Calculations on C on Si's site with added H near the interface of nitrided SiO2 on the polar faces of 4H-SiC (Si-face 4H-SiC(0001)/nitrided SiO2 interface 1, 0.7 Å on the 4H-SiC side) with HISS (remark: one site in one model; the passivant doesn't stay bonded at the defect; the same calculation in HSE06 missed its lab check) yield a transition level above valence band of 4H-SiC (+1/0) of 1.74 eV and a transition level above valence band of 4H-SiC (0/-1) of 2.92 eV.
Calculations on a C vacancy near the Al2O3/4H-SiC(0001) interface (Al2O3 on silicon-face (0001) 4H-SiC, site in the SiC 1.4 Å away from interface 1, with 4 nearest-neighbour Si) with TASK (remark: one site in one model; a metastable level in HSE06; the defect moves or rebonds away from this site; not converged with the cell's size; the same calculation in HSE06 missed its lab check) yield a transition level above valence band of 4H-SiC (+4/+3) of 0.03 eV.